With GGA-PBEsol, we obtain for monoclinic Hf-Pt-Cd compound Hf4PtCd (C2/m, monoclinic) an atomic volume of 20 Å³ per atom.
Calculations on a (110) film of CoSi2 (about 9 Å thick, with Mo for the outermost Si) with GGA-PBEsol yield a near-Fermi-level density of states (DOS, window half-width ≈ 0.2 eV) of 0.944 states/eV per atom, a DOS spin polarization near EF of -9.41 % and a maximum local spin moment of 0.194 μ_B.
With LDA, we obtain for Zn substituting for In (site 1 of 3) in In3GaO6 (R3) (1 in 12) a net spin magnetisation per cell of 1 μ_B and a maximum local spin moment of 0.125 μ_B.
Calculations on a neutral gallium-on-indium antisite (site 2 of 2) in trigonal indium gallium aluminum phosphide InGaAlP3 (P3m1, trigonal) (36-atom cell) with HSE06@PBE yield a computed largest gap near EF of 1.743 eV and a computed E_gap (HOMO-LUMO) of 1.743 eV.
Calculations on a neutral Ta-on-Sn antisite in Ta3SnS6 (P63/mcm) (40-atom cell) with LDA yield a near-Fermi-level density of states (DOS, window half-width ≈ 0.4 eV) of 0.287 states/eV per atom.
With LDA, we obtain for a Heusler TiCo2Sn(110) slab (8.5 Å film) a net magnetic moment μ of 0.0 μB/atom.
Calculations on the (0001) face of tistarite (Ti2O3) (9.3 Å film) with GGA-PBEsol yield a near-Fermi-level density of states (DOS, window half-width ≈ 0.2 eV) of 1.004 states/eV per atom.
With GGA-PBE, we obtain for a tetragonal Pb3Sn2SeTe4(100) slab (I4mm, tetragonal) (8.9 Å film) an electron affinity of 4.1 eV.